Simulation summary

We ran HSE06 hybrid DFT on Y6MgTe8 (space group Fm-3m) and found that its theoretical band gap with spin-orbit coupling is 0.00 eV.
When tetragonal Cs₄InSbBr₁₂ (space group P4/mmm) is calculated with r2SCAN+rVV10, the theoretical band gap with spin-orbit coupling is 0.33 eV.
We ran r2SCAN+U+rVV10 on monoclinic CoCrI₆ (space group C2/c) and found that its theoretical band gap with spin-orbit coupling is 0.00 eV.
When tetragonal CoNi₂Ir (space group I-4m2) is calculated with r2SCAN meta-GGA, the theoretical band gap with spin-orbit coupling is 0.00 eV.
We ran HSE06 hybrid DFT on tetragonal Ba₈Zr₃Sb₄O₂₄ (space group I4/mmm) and found that its theoretical band gap with spin-orbit coupling is 5.11 eV.
When rhombohedral Sr₂CaPt₇Si₂ (space group R-3m) is calculated with r2SCAN meta-GGA, the theoretical band gap with spin-orbit coupling is 0.00 eV.
We ran r2SCAN meta-GGA on tetragonal MgAu₆Ga (space group P4/mmm) and found that its theoretical band gap with spin-orbit coupling is 0.00 eV.
We ran r2SCAN meta-GGA on cubic WRu₃ (space group Pm-3m) and found that its theoretical band gap with spin-orbit coupling is 0.00 eV.
When orthorhombic Au₂SiS₃ (space group Pnnm) is calculated with HSE06 hybrid DFT, the theoretical band gap with spin-orbit coupling is 1.94 eV and the theoretical least direct gap with spin-orbit coupling is 1.96 eV.
When monoclinic Rb₄AuBr₇ (space group C2/m) is calculated with r2SCAN+rVV10, the theoretical band gap with spin-orbit coupling is 0.00 eV.
When La4SI5 (space group C2/m) is calculated with r2SCAN+rVV10, the theoretical band gap with spin-orbit coupling is 0.00 eV.
When monoclinic Sr₂CaIn₂Sb₄ (space group C2/m) is calculated with r2SCAN+rVV10, the theoretical band gap with spin-orbit coupling is 0.00 eV.